Simulation summary

| formula | method | remark | result |
|---|---|---|---|
| Mo(CH3C(CH2)(CH3)N)((CH3)3CN) dissociation to Mo((CH3)3CN) + CH3C(CH2)(CH3)N (all species adsorbed on Mo(321)) | harmonic transition-state theory on RPBE//rev-vdW-DF2 | - | log10 of the forward rate constant in s⁻¹ (200 °C) -4.2; log10 of the forward rate constant in s⁻¹ (300 °C) -1.2; log10 of the forward rate constant in s⁻¹ (400 °C) 0.9; log10 of the backward rate constant in s⁻¹ (300 °C, per site at unit coverages) 1.1 |
| loss of one H atom from adsorbed NH3 to the Ru(0001) surface, leaving NH2* and H* | harmonic transition-state theory on r2SCAN+rVV10//rev-vdW-DF2 | the same calculation in rev-vdW-DF2 missed its lab check on barriers | log10 of the forward rate constant in s⁻¹ (200 °C) 0.7; log10 of the forward rate constant in s⁻¹ (300 °C) 2.8; log10 of the forward rate constant in s⁻¹ (400 °C) 4.2; log10 of the backward rate constant in s⁻¹ (300 °C, per site at unit coverages) 0.5; log10 of the reaction probability per collision from the gas (300 °C) -1.9 |